Computed values

1. zinc-blende ZnPo: DFT-HSE06 calculated widest band gap in the vicinity of the Fermi level 0.425 eV, calculated energy of the lowest unoccupied state relative to the highest occupied state 0.425 eV
2. tetragonal La2Pt3NiGa4 (P-4m2, No. 115), neutral interstitial Ga, 30-atom cell, from the pure elements: N12 (remark: doubtful: it includes the strain energy of another functional's geometry) formation energy E_f 0.5 eV
3. SrCaAg (I4mm), neutral Sr vacancy, 27-atom cell: DFT-r2SCAN density of states within about 0.4 eV of the Fermi energy 0.834 states/eV per atom
4. rock-salt YS (Fm-3m, No. 225): DFT-r2SCAN lattice parameter along the a axis 5.525 Å, calculated density 4.763 g/cm³, mean NN distance 2.763 Å, minimum interatomic distance 2.763 Å; vs measured: a = 5.5 Å (NaCl structure), density 4.92 g/cm³ (cubic)
5. rhombohedral ZrPd4Al3 (R-3m, No. 166), Hf on the Zr site, 1 in 4: r²SCAN+SOC density of states within about 0.4 eV of the Fermi energy 0.476 states/eV per atom
6. monoclinic Pd8SbP2(100) surface (C2/m, No. 12), 7.1 Å film: DFT-r2SCAN mean NN distance 2.369 Å, slab thickness between the outermost nuclei 6.081 Å, minimum interatomic distance 2.307 Å
7. trigonal In3Al3P2As4 (P3m1, No. 156), neutral P-on-As antisite defect (site 4 of 4), 48-atom cell: DFT-HSE06 average outward displacement of the defect's nearest neighbors -0.056 Å, maximum host-atom displacement 0.070 Å
8. orthorhombic La2WN4(010) surface (Fddd, No. 70), 13.3 Å film: DFT-r2SCAN E_vac − E_VBM 4.3 eV
9. tetragonal K2CdGeO4(100) surface (I-4, No. 82), 11.8 Å film: r²SCAN+D3(BJ)-ATM E_vac − E_VBM 5.9 eV
10. tetragonal PtS: DD-r²SCANH calculated widest band gap in the vicinity of the Fermi level 1.256 eV, calculated energy of the lowest unoccupied state relative to the highest occupied state 1.256 eV; vs measured: optical gap 0.8 eV (tetragonal, B17, polycrystal)
11. monoclinic Y6CoNiTe2 (Pm, No. 6): AM05 density of states within about 0.4 eV of the Fermi energy 0.911 states/eV per atom
12. monoclinic Fe4CoGa (Cm, No. 8): DFT-HSE06 calculated band gap 0.0 eV
13. SrSn2Ge2 (P-3m1), (10-11) surface, 10.6 Å film: PBEsol+D3(BJ) vacuum work function 3.9 eV
14. La2PdCu (Amm2): PET-OMat-S (machine-learned potential) (remark: without LO-TO splitting) top zone-centre optical mode 126 cm-1
15. tetragonal TiNbSb(001) surface (P4/nmm, No. 129), 17.6 Å film: optB86b-vdW calculated band gap 0.0 eV
16. monoclinic Sc4OsCl4 (C2/c, No. 15): DFT-r2SCAN minimum interatomic distance 2.684 Å